Simulation summary

[PET-OMat-S (machine-learned potential)] CaSnO3 in Cmcm: energy relative to the R-3 phase = 41.28 meV/atom